DFT results

Formula & Space group & Functional & Formation energy [eV per atom] \\
\hline
K3GaCrN4 & Pnna & r2SCAN & -0.40 \\